Calculated properties

## RbMoSeO6 [P312]
PBEsol results
calculated band gap: 0.0 eV

## zinc cadmium oxide (Zn2CdO3) [Immm]
PBEsol+U results
calculated band gap: 0.0 eV

## CsCaCO3F [P-6m2], fixed CsPbCO3F cell
DD-r2SCANH results
calculated band gap: 8.3 eV

## V-Ru compound VRu3 [P63/mmc]
HSE06 results
calculated band gap: 0.0 eV

## indium gallium aluminum arsenide (InGa2AlAs4) [P-4m2]
HSE06 results
calculated band gap: 1.3 eV

## MgCdZn2Te3S [Cm]
HSE06 results
calculated band gap: 1.7 eV

## Ga-Al-Bi compound Ga2Al3Bi5 [I-4m2], fixed Ga2Al3Sb5 cell
HSE06 results
calculated band gap: 0.2 eV

## Lu2C3N6 [R-3c], on the lattice of Sc2C3N6
HSE06 results
calculated band gap: 5.2 eV